Calculated properties

beta-silicon nitride, H–vacancy complex (Hᵢ–V_N), on the N site with 3 Si neighbours at a mean 1.73 Å, net spin 1 μB at charge +1 and 0 μB at charge 0, in a metastable form at charge +1
functional: r2SCAN
remark: one charge is never the lowest (negative U); such barriers missed their lab check, and real ones can be far lower
classical electron capture barrier at charge +1 from the configuration coordinate diagram: 1.72 eV

Zn-W co-doped wurtzite GaN with 37.5% Zn and 12.5% W on the cation sites, stress-free, one quasi-random Ga24Zn18W6N48 cell, lowest unconstrained path found for polarization reversal in 48 formula units
functional: r2SCAN
remark: not checked against measurements; a structure has almost no gap, so the k-mesh may be too coarse
switching barrier Eb: 68.2 meV per formula unit

H₂O₂ oxidation of the Si–H bond of the Si model cluster SiH(SiH₃)₂–H in water, 4 further explicit waters, etchant at 1 mol/L, an alternative to the lowest path found, one-step oxidation
functional: r2SCAN-D4/SMD//B3LYP-D4
remark: this method missed its lab check
Gibbs free energy barrier at 25 °C (largest rise from the reactants or any preceding minimum): 101.4 kJ mol⁻¹

fluorinated (1̄11) surface of monoclinic HfO₂ with 18.3 F atoms per nm², ligand transfer F* + TiCl4 → Cl* + TiFCl3, which hands Cl to a top Hf atom (originally bonded to 5 F and 3 O; already with 2 Cl in place of as many F; already 2.8 Å from its original site), 1.31 nm² cell
functional: transition-state theory on r2SCAN+rVV10
remark: this method missed its lab check on barriers; a higher saddle may lie on the way; a lower path may exist; the barrier may be largely the molecule's release from another site; the starting surface has a lower form; the surface is metastable, as it has a lower form
log10 of the pseudo-first-order rate constant in s⁻¹ per free site, from the gas at 1 Torr and 250 °C: -4.8
log10 of the pseudo-first-order rate constant in s⁻¹ per free site, from the gas at 1 Torr and 350 °C: -4.0

inward diffusion of H at the Pd(111) surface, the most weakly bound atom of an adsorbed layer of 15.1 H atoms/nm² (9 per cell), with the others left on the surface, from its most stable site up to 2.15 Å deep to that 2.15 to 4.3 Å deep, no tunneling
functional: RPBE + harmonic transition-state theory on rescaled rev-vdW-DF2 geometries and vibrations
remark: not checked against measurements
log₁₀ rate constant (s⁻¹) at 200 °C: 10.1
log₁₀ rate constant (s⁻¹) at 300 °C: 10.5
log₁₀ rate constant (s⁻¹) at 400 °C: 10.8

silicon (001) (clean, 2x1 reconstruction), band of the As-H stretch of AsH2 bonded to Si (the higher in wavenumber of 2 such; one mode per cell) at the reacting site after the step AsH3(g) → AsH2* + H* (at the two atoms of one dimer (bare Si and bare C)), 2.4 nm² cell
functional: rev-vdW-DF2
remark: the product may have lower forms
harmonic wavenumber: 2074 cm-1

gaseous IF5, name: iodine pentafluoride
functional: binary-encounter-Bethe (BEB) theory on G0W0 levels//ωB97X-D3(BJ)
remark: this method missed its lab check
peak electron-impact total ionization cross section (TICS): 9.53 Å²

one H substituting for O in amorphous In-Si-Zn oxide (In:Si:Zn = 3:1:2), 11 sampled sites that can trap electrons, Fermi level at the conduction band minimum
functional: HSE06 (relaxed in HSE06)
remark: a learned potential made the glass; not checked against measurements
percentage of sites with q = +1 as the lowest-energy charge state: 100 %